{"compound": "Sr₇Ga₂₀O₃₄Cl₆", "space_group": "R3̄, No. 148", "method": "DFT (r2SCAN)", "bulk modulus [GPa]": 84}
{"compound": "TiW₄SiB₂", "space_group": "I4/mcm, No. 140", "system": "(111) surface plane", "method": "DFT (r2SCAN)", "surface energy [J/m²]": 3.2}